CdSnAs2 (P3m1), at 3 GPa / PBE / atomic volume 28.1 Å³ per atom
Mo₂SSe₃, 2D sheet, +4% uniaxial strain along the shortest lattice vector / HSE06 / calculated VBM–CBM gap 1.81 eV
LiC (Immm), under biaxial strain of -1.5% in the (100) plane / PBE / lowest q = 0 optical phonon frequency ν_opt (minus sign if imaginary) 282.5 cm⁻¹ / direction-averaged optical dielectric constant 3.353 / zero-frequency electronic refractive index (directional average) 1.831
RbSr₂AsBr₂ (P6̄m2) / r2SCAN / Debye temperature derived from elastic moduli 192.4 K
ScSi₃ (Pm3̄m) / PET-OMat-S (machine-learned potential) / polycrystalline longitudinal sound velocity 5.661 km s⁻¹ / transverse wave speed c_T in a polycrystalline solid 2.846 km s⁻¹ / Debye temperature derived from elastic moduli 380.8 K
BiSbS₃ (C2), under biaxial strain of +2% in the (001) plane / optB88-vdW / orientationally averaged effective hole mass (harmonic average) 0.696 m0
ZnTe (zinc telluride) (P6₃mc) / PBEsol / lattice parameter along the a axis 4.286 Å / c-axis lattice parameter 14.05 Å / calculated density 5.734 g/cc / average nearest-neighbor distance 2.625 Å; vs lab value: ZnTe (F-43m): density 5.636 g/cm³ (300 K)
Zn₂InAl₃O₈ (R3̄m) / WC / atomic volume 10.4 Å³ per atom
RbKCa₂F₆ (Fm3̄m), +1% uniaxial deformation along [001] / WC (remark: doubtful) / orientationally averaged effective hole mass (harmonic average) 3.587 m0
GaVC₂ (P6₃mc) / PBEsol / atomic volume 11.7 Å³ per atom
ReMoS₂Te₂ (P3m1), +1.6% biaxial strain in (0001), no Poisson relaxation / PBE+D3(BJ) / average nearest-neighbor distance 2.511 Å / shortest center-to-vertex distance in the S coordination polyhedron 2.372 Å / longest S–neighbour distance in the first coordination sphere 2.422 Å
FeB (iron monoboride) (Pnma), +2.4% uniaxial deformation along [010] / RPBE / total magnetic moment per atom 0.55 μB per atom; vs lab value: unstrained FeB (Pnma): saturation moment per atom 0.56 μB (extrapolated to 0 K)